Formula	Space group	Case	Functional	Remark	Result
BaSrPb2O6	P4/mmm	-	r²SCAN	-	density of states N(E) averaged over approximately E_F ± 0.2 eV 0.173 states/eV per atom
MnCo₆Pt	P4/mmm	+1.5% biaxial strain in the (100) plane, other dimensions held	r²SCAN	doubtful: the average over energy may be far from the value at the Fermi level itself, and can even change the other way	density of states N(E) averaged over approximately E_F ± 0.2 eV 0.823 states/eV per atom; spin polarisation of the electronic states near the Fermi level -64.86 %
RuCoSi₂	P4/mmm	at 6 GPa	PBE	-	density of states N(E) averaged over approximately E_F ± 0.2 eV 0.444 states/eV per atom
L12 Pd₃Pt	-	-	PBE+SOC	-	density of states N(E) averaged over approximately E_F ± 0.2 eV 1.745 states/eV per atom
Ni2RhAl3	P4/mmm	-	PBE	-	density of states N(E) averaged over approximately E_F ± 0.2 eV 0.389 states/eV per atom; G_H 80.30 GPa; Hill Young's modulus E_H 208.2 GPa; stiffness matrix element C11 246.9 GPa; stiffness matrix element C12 125.1 GPa; stiffness matrix element C13 141.5 GPa
L12 NiPt₃	-	-	optB88-vdW	-	density of states N(E) averaged over approximately E_F ± 0.2 eV 1.685 states/eV per atom; spin polarisation of the electronic states near the Fermi level -44.20 %; highest spin moment of any atom 0.756 Bohr magnetons
Zr₂TiPdSi₄	Pm	-	r²SCAN	-	density of states N(E) averaged over approximately E_F ± 0.2 eV 0.488 states/eV per atom
IrZn	P63/mmc	on the lattice of IrSn	LDA (VWN)	doubtful	density of states N(E) averaged over approximately E_F ± 0.2 eV 1.443 states/eV per atom; mean magnitude of the group velocity on the Fermi surface 2.962 10⁵ m/s
WCr₇	P2/m	-	PW91	-	density of states N(E) averaged over approximately E_F ± 0.2 eV 0.727 states/eV per atom
HfTiSe₂Te₂	-	two-dimensional structure	LDA	doubtful	density of states N(E) averaged over approximately E_F ± 0.2 eV 0.298 states/eV per atom
Bi2RuAlO6	C2/m	-	WC	-	density of states N(E) averaged over approximately E_F ± 0.2 eV 0.322 states/eV per atom; spin polarisation of the electronic states near the Fermi level -24.46 %
SmPd2Zn2	I4/mmm	-	r²SCAN	-	density of states N(E) averaged over approximately E_F ± 0.2 eV 0.981 states/eV per atom; spin polarisation of the electronic states near the Fermi level 68.19 %; highest spin moment of any atom 5.415 Bohr magnetons
rock-salt LaSe	-	-	PBE	-	density of states N(E) averaged over approximately E_F ± 0.2 eV 0.686 states/eV per atom; mean magnitude of the group velocity on the Fermi surface 5.970 10⁵ m/s; G_H 32.52 GPa; Hill Young's modulus E_H 84.23 GPa; stiffness matrix element C11 168.2 GPa; stiffness matrix element C12 18.70 GPa
D022 NbGa₃	-	-	PBE	-	density of states N(E) averaged over approximately E_F ± 0.2 eV 0.163 states/eV per atom
Sn2ZrSe3Te3	P3m1	-	PBE+D3(BJ)	-	density of states N(E) averaged over approximately E_F ± 0.2 eV 0.324 states/eV per atom
CaHfAg₂Sn₄	P4/mmm	-0.5% uniaxial strain along [110]	RPBE	-	density of states N(E) averaged over approximately E_F ± 0.2 eV 0.412 states/eV per atom
MnFePd₃Co₃	P2/m	+4.5% biaxial strain in the (010) plane	LDA	-	density of states N(E) averaged over approximately E_F ± 0.2 eV 1.048 states/eV per atom; spin polarisation of the electronic states near the Fermi level -47.50 %; highest spin moment of any atom 3.303 Bohr magnetons
LaBiTi₂O₆	P4/mmm	at 12 GPa	PBE	-	density of states N(E) averaged over approximately E_F ± 0.2 eV 0.543 states/eV per atom
Li₂GeMoS₆	R3̄	-	LDA	-	density of states N(E) averaged over approximately E_F ± 0.2 eV 0.248 states/eV per atom
LiIn	Pm3̄m	-	PW91	-	density of states N(E) averaged over approximately E_F ± 0.2 eV 0.317 states/eV per atom; mean magnitude of the group velocity on the Fermi surface 12.16 10⁵ m/s
PbSnPBi	R3m	-	AM05+SOC	-	density of states N(E) averaged over approximately E_F ± 0.2 eV 0.466 states/eV per atom; mean magnitude of the group velocity on the Fermi surface 6.032 10⁵ m/s
NbWMoS₆	Cm	-1.5% biaxial strain in the (010) plane	PBE+D3(BJ)	-	density of states N(E) averaged over approximately E_F ± 0.2 eV 0.335 states/eV per atom; energy relative to the unstrained structure 4.151 meV atom⁻¹; average in-plane normal stress (+ tensile, − compressive) -2.393 GPa
TiTaC2	Pmmn	-	WC	-	density of states N(E) averaged over approximately E_F ± 0.2 eV 0.304 states/eV per atom
TaPtSe₄	P2/m	-	r²SCAN	-	density of states N(E) averaged over approximately E_F ± 0.2 eV 0.509 states/eV per atom
AgCuN	P6̄m2	-	PBE+D2	-	density of states N(E) averaged over approximately E_F ± 0.2 eV 0.396 states/eV per atom; mean magnitude of the group velocity on the Fermi surface 5.269 10⁵ m/s
Ba₂FeNbO₆	Amm2	-0.8% biaxial strain in the (001) plane	PBE	-	density of states N(E) averaged over approximately E_F ± 0.2 eV 0.253 states/eV per atom; spin polarisation of the electronic states near the Fermi level -47.49 %; highest spin moment of any atom 3.503 Bohr magnetons; energy relative to the unstrained structure 1.401 meV atom⁻¹; average in-plane normal stress (+ tensile, − compressive) -1.736 GPa
FePtNi₂	R3̄m	+1% uniaxial strain along [0001], other dimensions held	PBEsol	-	density of states N(E) averaged over approximately E_F ± 0.2 eV 1.047 states/eV per atom; mean magnitude of the group velocity on the Fermi surface 3.276 10⁵ m/s; spin polarisation of the electronic states near the Fermi level -63.56 %; highest spin moment of any atom 2.677 Bohr magnetons; energy relative to the unstrained structure 1.318 meV atom⁻¹; uniaxial stress σ (positive in tension) 3.740 GPa
K₂TiMoO₆	P4/mmm	on the lattice of K2ZrMoO6	PBE	-	density of states N(E) averaged over approximately E_F ± 0.2 eV 0.104 states/eV per atom
AgInAu₂Sn	P3m1	+2.4% biaxial strain in the (10-10) plane	PBE	-	density of states N(E) averaged over approximately E_F ± 0.2 eV 0.363 states/eV per atom; average in-plane normal stress (+ tensile, − compressive) 0.690 GPa
MoSi2-type Au2Al	I4/mmm	-	PBEsol	-	density of states N(E) averaged over approximately E_F ± 0.2 eV 0.237 states/eV per atom; mean magnitude of the group velocity on the Fermi surface 11.62 10⁵ m/s
Na2ScBiSb	P4/nmm	-	PBEsol	-	density of states N(E) averaged over approximately E_F ± 0.2 eV 0.911 states/eV per atom
SmRh₂InBi	I4mm	-	PBEsol	-	density of states N(E) averaged over approximately E_F ± 0.2 eV 2.143 states/eV per atom; spin polarisation of the electronic states near the Fermi level 78.41 %; highest spin moment of any atom 5.502 Bohr magnetons